Calculated properties

bimolecular gas-phase exchange ReF₆ + Al(C₂H₅)₃ → Re(C₂H₅)F₅ + Al(C₂H₅)₂F; CCSD(T)//ωB97X-D3(BJ) (remark: not checked against measurements; strong spin-orbit coupling is left out); H(products) − H(reactants) at 298 K -149.7 kJ mol⁻¹
bare Cu(111), C atom (bonded to O and Co, and to Cu of the surface; one of 4 alike) of intact adsorbed dicobalt hexacarbonyl tert-butylacetylene, coverage 0.67 per nm²; r²SCAN ΔSCF on r²SCAN+rVV10 geometries (remark: not checked against measurements; partly dissociated, with a bond stretched by over 18%); core-level C 1s binding-energy shift (relative to C bonded to O and Co in gaseous CCTBA, a mean over 6 such atoms, after adding the adsorbate-free surface's work function) -2.48 eV; initial-state part of the C 1s shift (relative to C bonded to O and Co in gaseous CCTBA, a mean over 6 such atoms, after adding the adsorbate-free surface's work function) 0.14 eV; final-state (screening) part of the C 1s shift (relative to C bonded to O and Co in gaseous CCTBA, a mean over 6 such atoms, after adding the adsorbate-free surface's work function) -2.62 eV
SiCl₃I(a) → SiCl₂I(a) + Cl(a) on the Si-terminated (110) face of Mo₅Si₃; harmonic transition-state theory on optB88-vdW//rev-vdW-DF2 (remark: the same calculation in rev-vdW-DF2 missed its lab check on barriers; DFT didn't follow the whole path); log10 of the forward rate coefficient in s⁻¹ at 200 °C 11.0; log10 of the forward rate coefficient in s⁻¹ at 300 °C 11.3; log10 of the forward rate coefficient in s⁻¹ at 400 °C 11.5; log10 of the reverse reaction rate per site in s⁻¹ at unit coverages and 300 °C -1.3; log10 γ at 300 °C, γ = reaction probability per gas-surface collision -0.2
pristine NiSi(010) in the Pnma setting with b as the smallest lattice parameter, C atom (bonded to 3 H and N; one of 8 alike) of intact adsorbed Hf(NMe2)4, coverage 0.44 per nm²; r²SCAN+rVV10 (remark: the thin slab distorts; the surface is metastable, as it has a lower form; partly dissociated, with a bond stretched by over 18%); minimum bond distance r_min(C–H) 1.09 Å; longest C–H bond length 1.10 Å; r(C-N) 1.46 Å; perpendicular height above the outermost heavy atom of the adsorbate-free substrate 4.9 Å
(110) face of In₀.₅Ga₀.₅As with no adsorbed species, recoil ejection of Ga from the surface, kick 50° from the outward normal at a random open azimuth to the Ga atom, which has 3 Ga-As bonds to the surface and lies 0.84 Å below the highest atom, 1.46 nm² cell at 0 K, one trajectory after a recoil of 11.49 eV; r²SCAN molecular dynamics; change in potential energy ΔU at t = 117.13 fs 3.76 eV; change in potential energy ΔU at t = 137.31 fs 4.34 eV; change in potential energy ΔU at t = 164.89 fs 5.13 eV; change in potential energy ΔU at t = 193.82 fs 5.56 eV
bare α-Al2O3(0001), surface Al atom (bonded to 5 O; 0.7 Å below the adsorbate-free surface's top heavy atom) beside reacted SiCl2 (split into Si (on O) and 2 × Cl (on Al)), coverage 0.73 per nm²; r²SCAN on r²SCAN+rVV10 geometries (remark: other products may be lower); Al Bader charge (ground state) 2.48 e; Bader charge on core-ionised Al, counting the hole's positive charge 2.92 e
MgZnO₂ (Pmc2₁) with 6.25% Hf substitution for Zn (1.3×10²¹ cm⁻³), ordered alloy, periodic array of neutral dopants, at the undoped r2SCAN lattice, no spin-orbit coupling; LAK on r²SCAN geometries (remark: not checked against measurements); centre of the Hf d level in the conduction band measured from the top of the valence band 6.34 eV; energy above the valence band edge of the bottom of the conduction-band Hf d level 5.87 eV; upper edge of the Hf d level in the conduction band relative to the VBM 6.89 eV; Hf d-level filling in the conduction band 0.0 %; proportion of the hafnium d level in the conduction band residing on hafnium 48 %
cobalt metal in P6₃/mmc, step edge parallel to [1̄21̄0] (vicinal tilt toward (0001)) between (101̄1) terraces, unreconstructed, terrace ending in a close pair of planes, one layer high, from the vicinal (30-34) surface with terraces 14.5 Å wide, second lowest-energy edge termination in PBEsol, whose least coordinated atom is Co with 7 neighbours, for the Co atom with 10 neighbours within 2.92 Å; GGA-PBEsol; z − z_bulk (z along the outward normal of the vicinal surface) 0.06 Å; average bond length change relative to bulk -0.1 %; occupied d-band center relative to the Fermi level -2.10 eV; local magnetic moment 1.68 Bohr magnetons
bulk crystalline CoF₂ in P42/mnm, etch reaction CoF2(s) + CH4(g) → CoF(CH3)(g) + HF(g); rev-vdW-DF2//r²SCAN+rVV10 (remark: only r2SCAN+rVV10 has a lab check's verdict); overall reaction energy per removed atom 3.79 eV
elemental silicon, bismuth-bismuth pair (Bi_Si–Bi_Si), net spin 1 μB at charge +1 and 0 μB at charge 0; HISS (remark: one charge is never the lowest (negative U); it has rearranged away from the named sites; the pair isn't bound at some charges; one vibration describes it poorly; from an extrapolated curve; such barriers missed their lab check, and real ones can be far lower); height of the crossing point above the initial-state minimum in the configuration coordinate diagram, electron capture at q = +1 0.00 eV; Marcus barrier height for electron trapping at the defect with charge +1 0.00 eV; nonradiative hole capture barrier in the Marcus approximation, charge state 0 before capture 0.32 eV
SiCl₄(a) → SiCl₃(a) + Cl(a) on Si-terminated NbSi₂(101̄2) predosed to a coverage of 6.5 Br atoms/nm², 1.53 nm² cell; optB88-vdW//rev-vdW-DF2 (remark: the same calculation in rev-vdW-DF2 missed its lab check on clean surfaces' barriers; the surface itself rearranges; the layer rearranges into a higher form than its reference, and a lower one may exist; DFT didn't follow the whole path); activation energy from the adsorbed reactant 2.71 eV; transition-state energy referenced to the vapour-phase reactant 2.22 eV; ΔEa,app (covered − clean), with gas-phase reference states 2.24 eV
the aqueous cleavage of the Si-Si bond of Si(OSiH3)2(SiH3)-SiH3 (a cluster model of silicon under its native oxide) by F⁻, 3 further explicit waters, etchant at 1 mol/L, associative path; LC-ωPBE-D3(BJ)/SMD//B3LYP-D4 (remark: this method missed its lab check); Gibbs free energy of TS3 (Si-O bond formation) relative to the separated reactants at 25 °C 83.3 kJ mol⁻¹; Gibbs free energy of intermediate 3 (bond cleaved, new group on the central atom) relative to the separated reactants at 25 °C 79.0 kJ mol⁻¹